DFT results

When O3 adsorbed on Ru(0001) precovered with trimethylenemethane at 2.9 per nm² (1.02 nm² cell, tmm: trimethylenemethane) is calculated with rev-vdW-DF2 (remark: the program warned about an electronic state; includes a transfer of charge that depends on the cell, and is probably overstated; an adsorbed state may be short-lived; only a state on top of the layer, and a chemisorbed one may have been missed; it may split as it lands), the longest O-O bond length within the adsorbate is 1.33 Å.